Calculated properties

| formula | space group | theory | result |
|---|---|---|---|
| orthorhombic Sr6Ag5Zn | Cmmm | r²SCAN | Ag 4d PDOS per atom integrated over occupied states 9.9; occupied Ag 4d band centre relative to E_F -4.90 eV; Zn 3d PDOS per atom integrated over occupied states 10; occupied Zn 3d band centre relative to E_F -7.25 eV |
| Nb4Cr2Al3C3 | C2/c | r²SCAN | net magnetic moment μ 0.00 Bohr magnetons per atom |
| Ba2SnSbS5 | Cmc21 | r2SCAN+rVV10 | theoretical E_gap with SO coupling 0.00 eV |
| orthorhombic YPtIn4 | Cmcm | r²SCAN | L* (CIELAB colour) 83; a* -1; CIE 1976 b* coordinate 1; C* value in CIELAB color space 2 |